First-principles data

formula; symmetry; functional; log moment slope with log volume; hydrostatic bulk modulus [GPa]
Co₃Ga; I4/mmm, No. 139; r²SCAN; 0.56; 173
V₄Mn₃Ir; Pmmm, No. 47; r²SCAN; 1.58; 124
Gd₂Ir₂O₇; Fd3̄m, No. 227; r²SCAN; 0.02; 215
Cr₂Te₃; P3̄1c, No. 163; r²SCAN; 0.51; 43.5
Ni2TiTe3; P21/m; r²SCAN+rVV10; 4.57; 30.9
Ni₃Zn; I4/mmm, No. 139; r²SCAN; 1.09; 192
La4GaSn3; Pmm2; r²SCAN; -0.62; 57.8
Sc₂CoPt; Fm3̄m, No. 225; r²SCAN; 1.13; 127
ScCo4Sn6; I-42m; r²SCAN; 2.11; 114
Mn₅Co₆Ge; Immm, No. 71; r²SCAN; 0.25; 206
Hf2TiAuN; P4/mmm; r²SCAN; 1.58; 186
MnFeNiAl; F4̄3m, No. 216; r²SCAN; 0.72; 167
Ti₂CoIr₂CuGa₂; P4̄m2, No. 115; r²SCAN; 1.01; 202
Hf₂NiSb; P2₁/m, No. 11; r²SCAN; 7.83; 134
BiTiS₃; Pnma, No. 62; r²SCAN+rVV10; 0.43; 44.5
MgCrRh₄In₂; P4/mmm, No. 123; r²SCAN; 0.86; 166
V4SiSb2; I4/mcm; r²SCAN; 2.81; 88.2
Ba₂LaReO₆; Fm3̄m, No. 225; r²SCAN; 0.07; 139
Hf₃Co₂Cu; P4/mmm, No. 123; r²SCAN; 1.71; 144
Ni5Ir; Amm2; r²SCAN; 1.09; 231
Mn₆O₅F₇; P1, No. 1; r²SCAN+U; 0.03; 66.8
CaCr₂Al₁₀; P4/nmm, No. 129; r²SCAN; 1.79; 83.2
MnCo₅Ga₂; I4/mmm, No. 139; r²SCAN; 0.47; 189
Fe6GaGe; P4/mmm; r²SCAN; 0.71; 160